DFT results

| compound | case | method | remark | E_bind (> 0 if bound) relative to interstitial H 3.5 Å into amorphous SiO2, EF at mid-gap (a-La2O3) [eV] | E_bind (> 0 if bound) relative to interstitial H 3.5 Å into amorphous SiO2, EF at CBM (a-La2O3) [eV] |
|---|---|---|---|---|---|
| oxygen-vacancy–hydrogen complex near the interface of an amorphous La2O3 film on amorphous SiO2 | in the amorphous SiO2, 6.0 Å away from interface 1 | HSE06 | one site in one model; includes a wider rearrangement of the stack; not checked against measurements | -0.86 | 0.05 |